Calculated properties

Formula	Case	Method	Remark	Binding energy Eb of the copper 2p3/2 level with respect to the Fermi energy after calibration to one experimental line [eV]	ΔBE(Cu 2p3/2) vs. the substrate peak [eV]
bare Cu(111) surface	surface Cu atom (bonded to 9 Cu, and to C of the adsorbate; 0.1 Å above the adsorbate-free surface's top heavy atom; one of 3 alike) beside the adsorbed product of the step Mo(CO)6 → Mo(CO)5* + CO*, coverage 1.14 per nm²	PBEsol ΔSCF on r2SCAN+rVV10 geometries	its lab check passed, but had no case like this; the product may have lower forms	933.01	0.20